Relaxed structures from a DFT study of a free-standing 1.17 nm thick (010) film of NiSi (Pnma); 7 atomic layers, with 3.5 Cl atoms/nm² adsorbed in an ordered layer on the top face

They can include metastable forms, forms that only their symmetry keeps from distorting, and reference structures, such as a clean host or a free molecule. Many lattices were held, and may come from another functional.

A film (1 Cl, 14 Ni and 14 Si atoms), relaxed in PBEsol:
29
Lattice="5.1166 0 0 0 5.5713 0 0 0 25" pbc="T T F"
Ni 2.612 1.068 7.649
Ni 0.057 1.745 7.639
Si 3.441 3.183 7.586
Si 0.881 5.197 7.57
Si 4.172 0.485 9.183
Si 1.603 2.327 9.185
Ni 5.061 3.857 9.178
Ni 2.501 4.527 9.174
Si 3.469 3.264 10.821
Si 0.902 5.108 10.834
Ni 2.588 1.052 10.857
Ni 0.031 1.75 10.879
Si 4.186 0.45 12.494
Si 1.634 2.343 12.494
Ni 5.045 3.843 12.524
Ni 2.491 4.528 12.49
Ni 2.605 1.056 14.13
Ni 0.026 1.74 14.118
Si 3.437 3.256 14.17
Si 0.925 5.137 14.154
Ni 5.075 3.825 15.715
Si 1.602 2.28 15.817
Si 4.153 0.525 15.875
Ni 2.506 4.52 15.867
Si 3.529 3.178 17.364
Si 0.829 5.099 17.376
Ni 2.569 1.05 17.467
Ni 0.091 1.715 17.49
Cl 1.487 2.026 19.263

A film (1 Cl, 14 Ni and 14 Si atoms), relaxed in PBEsol:
29
Lattice="5.1166 0 0 0 5.5713 0 0 0 25" pbc="T T F"
Ni 2.598 1.048 7.636
Ni 0.041 1.725 7.635
Si 3.429 3.171 7.57
Si 0.864 5.171 7.566
Si 4.155 0.464 9.17
Si 1.593 2.305 9.173
Ni 5.046 3.833 9.184
Ni 2.488 4.507 9.174
Si 3.443 3.232 10.813
Si 0.888 5.105 10.815
Ni 2.579 1.035 10.856
Ni 0.017 1.732 10.862
Si 4.167 0.442 12.493
Si 1.614 2.318 12.493
Ni 5.031 3.825 12.478
Ni 2.476 4.508 12.476
Ni 2.573 1.029 14.136
Ni 0.013 1.729 14.125
Si 0.892 5.091 14.137
Si 3.443 3.254 14.16
Si 4.173 0.403 15.774
Si 1.59 2.334 15.76
Ni 5.045 3.838 15.792
Ni 2.46 4.506 15.839
Ni 2.606 1.044 17.247
Ni 0.053 1.697 17.24
Si 3.448 3.121 17.323
Si 0.881 5.154 17.459
Cl 0.62 4.373 19.394

A film (1 Cl, 14 Ni and 14 Si atoms), relaxed in r2SCAN:
29
Lattice="5.1166 0 0 0 5.5713 0 0 0 25" pbc="T T F"
Si 3.506 3.104 7.581
Si 0.953 5.122 7.583
Ni 2.683 0.987 7.657
Ni 0.122 1.665 7.658
Si 4.242 0.4 9.191
Si 1.685 2.254 9.187
Ni 0.021 3.786 9.19
Ni 2.579 4.44 9.2
Si 3.532 3.171 10.842
Si 0.969 5.055 10.842
Ni 2.658 0.985 10.888
Ni 0.102 1.669 10.883
Si 4.261 0.385 12.527
Si 1.698 2.274 12.526
Ni 0.01 3.779 12.511
Ni 2.566 4.452 12.506
Ni 2.653 0.988 14.165
Ni 0.096 1.675 14.174
Si 3.532 3.185 14.173
Si 0.971 5.034 14.197
Si 4.236 0.37 15.803
Si 1.708 2.318 15.82
Ni 2.579 4.436 15.843
Ni 5.11 3.784 15.882
Ni 2.696 1.015 17.274
Ni 0.134 1.667 17.28
Si 0.975 5.175 17.352
Si 3.528 3.119 17.511
Cl 3.308 3.841 19.466
